{"formula": "polar Pca2₁ phase of HfO2 with 6.25 cat.% Ti", "case": "in-plane cell vectors of the polar phase's (111) plane scaled by +3% biaxial strain, own orientation of lowest energy, one special quasi-random Hf30Ti2O64 cell", "xc": "r²SCAN+rVV10", "mean Bader net atomic charge on titanium [e]": 2.36, "mean Bader net atomic charge on hafnium [e]": 2.73, "mean Bader net atomic charge on oxygen [e]": -1.36}
{"formula": "titanium-doped ZrO2, antipolar orthorhombic phase (Pbca), dopant concentration 6.25% of cation sites", "case": "in-plane cell vectors of the polar phase's (001) plane scaled by 0% biaxial strain, own orientation of lowest energy, one special quasi-random Zr30Ti2O64 cell", "xc": "r²SCAN+rVV10", "mean Bader net atomic charge on titanium [e]": 2.36, "mean Bader net atomic charge on zirconium [e]": 2.69, "mean Bader net atomic charge on oxygen [e]": -1.33}